Formula & Case & Theory & Remark & log10 of the uptake rate on TiSi$_{2}$(001) over that on SiO$_{2}$ at 250 °C \\
\hline
bare C54-TiSi$_{2}$(001) surface relative to amorphous SiO$_{2}$ (OH density 4.1 nm⁻²) & initial uptake of MoCl5 after the inhibitor (dimethylamino)trimethylsilane (100 Pa; a full layer wherever it stays), precursor at 10 Pa & transition-state theory on r2SCAN+rVV10 (no better than guessing on published processes) & this method missed its lab check on sticking probabilities; first steps on ideal surfaces, not a film's selectivity; one patch of a glass that a learned potential made; the slab has a lower form; this approach missed its lab check on selectivity & 16.2 \\